compound & space group & system & functional & remark & result & lab value \\
\hline
orthorhombic GaKH2(001) surface & Cmcm & 13.5 Å thick film & HSE06 & - & E_vac − E_VBM 2.8 eV & - \\
Ba3Sr3Mg3ZnHg2N3 & Pmmm & - & PBEsol & - & average distance d_avg from Hg to the 8 nearest atoms 3.479 angstrom & - \\
PtPdIn & C2/m & neutral Pt vacancy (next to 6 In, 4 Pd and 2 Pt), 36-atom cell & HSE06 & - & N(E) within ~0.4 eV of E_F 0.274 states/eV per atom & - \\
cubic La3CaSe4 & Pm-3m & neutral antisite selenium on the calcium sublattice (Se_{Ca}), supercell of 32 atoms & r2SCAN & - & N(E) within ~0.4 eV of E_F 0.352 states/eV per atom & - \\
CuMnBiSe3 & P21/m & (010) surface, 5.9 Å film & HISS & not the ground state & CBM depth below vacuum 4.4 eV & - \\
La3FeC3 & Cmcm & (110) surface, 13.4 Å film & PBEsol & - & γ_surf 1.6 J/m^2 & - \\
rhombohedral thallium arsenic selenide & R3m & - & r2SCAN & - & calculated electronic band gap 1.0 eV & band gap 1.3 eV \\
MnP-type WP & Pnma & - & r²SCAN+SOC & - & N(E) within ~0.2 eV of E_F 0.367 states/eV per atom & - \\
tetragonal PdCoSi(100) surface & P4/nmm & 7.0 Å thick film & r²SCAN+rVV10 & doubtful: it includes the strain energy of another functional's geometry & γ_surf 2.4 J/m^2 & - \\
monoclinic ordered MoS1.2Se0.8 & Cm & - & vdW-DF3-opt1 & - & calculated electronic band gap 0.8 eV & - \\
orthorhombic Mg2BaS3(010) surface & Immm & 12.9 Å thick film & PBEsol & - & CBM depth below vacuum 3.1 eV & - \\
tetragonal ordered Sr0.5Ca0.5Te2(100) surface & P4/nbm & 3.4 Å thick film & sX-LDA & - & E_vac − E_VBM 5.1 eV & - \\
rhombohedral BiSnAg(11-20) surface & R-3m & 9.0 Å thick film & r2SCAN & - & electron work function 4.5 eV & - \\
Ti6NiAl2 & P-62m & neutral Ti vacancy (13-fold site), 27-atom cell, from the pure elements & PET-OMat-S (machine-learned potential) & - & formation energy 2.5 eV & - \\
monoclinic In2SrBa2As2P2 & Cm & - & HSE06 & - & ΔH_f -0.9 eV atom⁻¹ & - \\
rhombohedral NiIr4 & R-3m & - & MS-B86bl & - & N(E) within ~0.4 eV of E_F 1.068 states/eV per atom & - \\
Mg3Au2Zn4 & C2/m & - & HSE06 & - & N(E) within ~0.4 eV of E_F 0.270 states/eV per atom & - \\
trigonal TiZr2Se6 & P-3m1 & neutral interstitial hydrogen atom (H_{i}), supercell of 36 atoms & HSE06+D3(BJ) & - & calculated occupied-unoccupied gap 0.000 eV & - \\
TaSn2 & P3112 & neutral Sn vacancy, 27-atom cell & r2SCAN & - & average outward displacement of the defect's nearest neighbors -0.036 angstrom; largest displacement of a host atom 0.284 angstrom & - \\
Zr2AuB2 & Cmmm & - & PBEsol & - & N(E) within ~0.2 eV of E_F 0.502 states/eV per atom; G_VRH 75.65 GPa; Hill-averaged Young's modulus 198.3 GPa; isotropic Poisson ratio (VRH) 0.310; longitudinal sound speed in the polycrystalline material 5.362 km s⁻¹; v_t (polycrystal) 2.811 km s⁻¹ & - \\
orthorhombic W3NbTa2 & Cmmm & - & PBEsol & - & frequency of the lowest Γ-point optical mode (negative values denote imaginary frequencies) 117.7 cm^-1 & - \\
orthorhombic Cu2OCl2 & Fddd & sulfur at the chlorine position (S_{Cl}), 25% S doping & PBEsol & - & N(E) within ~0.4 eV of E_F 0.590 states/eV per atom & - \\
tetragonal BiTi2Zr2Sb(100) surface & I4mm & 4.0 Å thick film & PBEsol & - & electron work function 3.7 eV & - \\
Sr2CaAg6 & P6/mmm & (10-10) surface, 21.2 Å film & AM05 & - & N(E) within ~0.2 eV of E_F 0.344 states/eV per atom & - \\